MoSi2 (space group I4/mmm), cleavage through a sheet of V on Mo sites in the (001) plane, C11b structure, 2.44 V per nm² or 1 per 4 primitive cells of the plane, neutral cell, cut between atomic planes 1.33 Å apart, with Si outermost on both sides by PBEsol on rescaled r2SCAN geometries (remark: not checked against measurements; may be of another magnetic state) => change in the relaxed work of separation per V atom (its segregation energy from the crystal to the new surface, negative if it embrittles) -0.09 eV, relative change in the relaxed work of separation (from the pure crystal's) -0.7 %, relaxed work of separation (both faces together) 5.24 J/m²